With r²SCAN, we obtain for the (111) surface of A15 Nb3Ge [Pm-3n] an E_vac − EF of 3.78 eV. With r²SCAN, we obtain for the lanthanum bismuth oxide La₃BiO₆ [P2₁/c, no. 14] a ΔHf of -3.01 eV per atom. With r²SCAN, we obtain for the (11-20) surface of Hf6NiBi2 [P-62m] (no spin) a surface energy σ of 1.50 J m-2. Calculations on PdZnIn intermetallic [Pnma, no. 62] with r²SCAN+rVV10 yield a ρ_calc of 9.48 g/cc, a signed distance to the hull of all other phases (positive above) of 47 meV atom⁻¹, an energy of cohesion of 3.34 eV per atom and a DOS at the Fermi level of 0.26 per eV per atom. Calculations on InTi₃C₂ MAX phase with r²SCAN yield a ρ_calc of 5.84 g/cc, a signed distance to the hull of all other phases (positive above) of -16 meV atom⁻¹, an energy of cohesion of 6.17 eV per atom and a DOS at the Fermi level of 0.27 per eV per atom. Calculations on the copper magnesium vanadium oxide CuMgV₂O₇ [Cc, no. 9] (temperature: 300) with Boltzmann equation in r²SCAN+U (remark: without scattering by spins) yield an average lattice thermal conductivity at 300 K from the Boltzmann transport equation with r2SCAN+U of 1.57 W/(m K), a lattice thermal conductivity along the least conductive direction at 300 K (BTE, r2SCAN+U) of 1.10 W/(m K) and a ratio of κph along the most conductive direction to that along the least conductive (300 K, Boltzmann equation, r²SCAN+U) of 1.82. Calculations on Ba2HfO4 [I4/mmm] with HSE06 yield a largest eigenvalue of the κl tensor at 300 K (HSE06 + BTE) of 4.20 W/(m K). Calculations on LiCa₃Ga₃ intermetallic [C2/m, no. 12] with PBEsol yield a volume of 24.1 Å³ per atom. With HSE06, we obtain for laurionite-type strontium hydroxide iodide a theoretical electronic band gap of 4.87 eV. With HSE06+D3, we obtain for Y2Te2Se [Immm] a theoretical electronic band gap of 0.70 eV. Calculations on Tl2Cu2SnTe4 [Fmm2] with r²SCAN's bands fitted to HSE06's (with spin-orbit coupling) yield an Eg used (HSE06+SOC) of 0.58 eV. Calculations on the magnesium platinum oxide Mg₂PtO₄ [Imma, no. 74] (plane: (1 0 0), donors: 5, acceptors: 5, bias: 0.3, permittivity: 2) with HSE06 with spin-orbit coupling yield a theoretical offset of the lowest direct gap above the band gap of 0.00 eV and a conduction-band density of states mass md* on the n-type side of 1.16 m_e. With r²SCAN, we obtain for TbTe [Fm-3m] a bulk modulus B0 of 69 GPa. Calculations on Zn₃TeS₂ [Fdd2, no. 43] with HSE06 yield a theoretical electronic band gap of 2.59 eV. With Boltzmann equation in r²SCAN, we obtain for Ga8BiAs7 [F-43m] a lattice thermal conductivity anisotropy ratio κ_max/κ_min at 300 K (BTE, r2SCAN) of 1.00, a lattice thermal conductivity along the least conductive direction at 300 K (BTE, r2SCAN) of 18.49 W/(m K), an average relative linewidth ⟨Γ/ω⟩ at 300 K from the r2SCAN phonon Boltzmann equation of 0.50 % and an isotropic average of the lattice thermal conductivity at 300 K at the r2SCAN level of 18.5 W/(m K). With HSE06, we obtain for Y₂Sr₃Ge₃O₁₂ garnet a net magnetic moment μ of 0.00 Bohr magnetons per atom. Calculations on L21 ZnCo₂Ge with r²SCAN, with independent particles yield an extinction coefficient k of the film at 365 nm of 1.53 and a thin-film refractive index (n) at λ = 365 nm of 2.31. Calculations on CaTa2N4 [Ama2] with r²SCANh yield a theoretical min. direct gap of 2.17 eV, a ρ_calc of 9.08 g/cc and a signed distance to the hull of all other phases (positive above) of -31 meV atom⁻¹. Calculations on MgInAlSe4 [I-4] with r²SCAN+rVV10 yield a lattice thermal conductivity along the most conductive direction at 300 K (BTE, r2SCAN) of 7.01 W/(m K). Calculations on chalcopyrite silver aluminum telluride with HSEsol yield a net magnetic moment μ of 0.00 Bohr magnetons per atom. Calculations on InGeTe₃ [R3̄, no. 148] (carriers: electrons) with HSE06 with spin-orbit coupling where it matters, over all directions yield an electron effective mass m* of 0.15 m_e. Calculations on NbRhSi [Pnma] with PBEsol yield an ωln of 22.1 meV and a λep⟨(ħω)²⟩ of 91 meV². Calculations on the bismuth indium gallium sulfide BiIn₂GaS₆ [P2₁/m, no. 11] with perturbation theory (r²SCAN) yield an electronic dielectric constant supplied to AMSET of 7.2. With r²SCAN, we obtain for the (111) surface of Ba2ZnWO6 [Fm-3m] a surface energy σ of 0.97 J m-2.